Calculated properties

the reaction Ru(chd)(CO)3* → Ru(chd)(CO)2* + CO* on Ru(0001) precovered with 7.5 H per nm² (1.59 nm² cell, chd: 1,3-cyclohexadiene) was studied in rev-vdW-DF2 (remark: this method missed its lab check on clean surfaces' barriers), where its intrinsic activation energy of the surface step, from the adsorbed reactant equals 0.13 eV, its ETS relative to the gas-phase reactant equals -3.39 eV and its change in transition-state energy from the clean surface, with both energies relative to the gas equals 0.15 eV.
the dissociation of adsorbed MoO2I2 into adsorbed MoOI2 and O on Mo(321) was studied in rev-vdW-DF2 (remark: this method missed its lab check; it probably has a faster way to split; further bonds break past the saddle), where its intrinsic activation energy of the surface step, from the adsorbed reactant equals 0.19 eV and its ETS relative to the gas-phase reactant equals -6.87 eV.